r²SCAN+U predicts that GaNiNa2O4 in P2/m, #10 has an average net Bader charge per Na atom of 0.86 e, an average net Bader charge per Ni atom of 1.42 e, an average net Bader charge per Ga atom of 1.95 e and an average net Bader charge per O atom of -1.27 e.

r2SCAN gives Ni7As2Te in I4/mmm, #139 an average net Bader charge per Ni atom of 0.09 e, an average net Bader charge per As atom of -0.28 e and an average net Bader charge per Te atom of -0.04 e.

r2SCAN predicts that Mn3FeIr4 in Pmmm has an average net Bader charge per Mn atom of 0.87 e, an average net Bader charge per Fe atom of 0.71 e and an average net Bader charge per Ir atom of -0.83 e.

r2SCAN predicts that Au6Cu5Sc in Cmmm, #65 has an average net Bader charge per Sc atom of 1.71 e, an average net Bader charge per Cu atom of 0.30 e and an average net Bader charge per Au atom of -0.53 e.

r²SCAN+U+rVV10 gives CrI2F2 in Cmmm, #65 an average net Bader charge per Cr atom of 1.76 e, an average net Bader charge per I atom of -0.15 e and an average net Bader charge per F atom of -0.73 e.

r²SCAN+U predicts that ScCrO3 in Pnma has an average net Bader charge per Sc atom of 2.10 e, an average net Bader charge per Cr atom of 1.86 e and an average net Bader charge per O atom of -1.32 e.

r2SCAN predicts that AlGa5Rh6 in Immm, #71 has an average net Bader charge per Rh atom of -0.89 e, an average net Bader charge per Ga atom of 0.66 e and an average net Bader charge per Al atom of 2.06 e.

r2SCAN gives InTaTiC in P-6m2, #187 an average net Bader charge per Ti atom of 1.48 e, an average net Bader charge per Ta atom of 1.23 e, an average net Bader charge per In atom of -0.65 e and an average net Bader charge per C atom of -2.05 e.

r²SCAN+rVV10 gives Ba6S5 in C2/m, #12 an average net Bader charge per Ba atom of 1.33 e and an average net Bader charge per S atom of -1.51 e.

r²SCAN+rVV10 gives PdRbCsI4 in Pmmm, #47 an average net Bader charge per Cs atom of 0.81 e, an average net Bader charge per Rb atom of 0.83 e, an average net Bader charge per Pd atom of 0.18 e and an average net Bader charge per I atom of -0.46 e.

r2SCAN gives Y5Mg13Cu5 in Cmcm an average net Bader charge per Y atom of 1.45 e, an average net Bader charge per Mg atom of 0.63 e and an average net Bader charge per Cu atom of -3.10 e.

r²SCAN+rVV10 predicts that CsErCdTe3 in Cmcm has an average net Bader charge per Cs atom of 0.78 e, an average net Bader charge per Er atom of 1.81 e, an average net Bader charge per Cd atom of 0.48 e and an average net Bader charge per Te atom of -1.02 e.

r²SCAN+rVV10 gives ordered RbZnSb0.5As0.5 in P-6m2, #187 an average net Bader charge per Rb atom of 0.75 e, an average net Bader charge per Zn atom of 0.26 e, an average net Bader charge per Sb atom of -0.89 e and an average net Bader charge per As atom of -1.12 e.

r2SCAN predicts that Ru2SiB2 in I4/mmm, #139 has an average net Bader charge per Ru atom of -0.39 e, an average net Bader charge per Si atom of 0.69 e and an average net Bader charge per B atom of 0.05 e.

r²SCAN+rVV10 predicts that struvite-type TlMgPO4·6H2O has an average net Bader charge per Tl atom of 0.83 e, an average net Bader charge per Mg atom of 1.78 e, an average net Bader charge per H atom of 0.64 e, an average net Bader charge per P atom of 3.86 e and an average net Bader charge per O atom of -1.42 e.

r2SCAN predicts that RuNa2H2F8 in C2/m, #12 has an average net Bader charge per Na atom of 0.92 e, an average net Bader charge per Ru atom of 2.22 e, an average net Bader charge per H atom of 0.76 e and an average net Bader charge per F atom of -0.70 e.